Simulation summary

[DFT-r2SCAN] Sc2Ni3Ga9 (C2/c): 4p orbital population per Ga atom (occupied states) = 2.2, E_F-referenced center of mass of the occupied Ga 4p partial DOS = -4.55 eV
[DFT-r2SCAN] beta-zirconium(IV) fluoride: 4d orbital population per Zr atom (occupied states) = 1.4, occupied Zr 4d band center relative to the valence band maximum = -3.42 eV, 2p orbital population per F atom (occupied states) = 5.5, occupied F 2p band center relative to the valence band maximum = -1.92 eV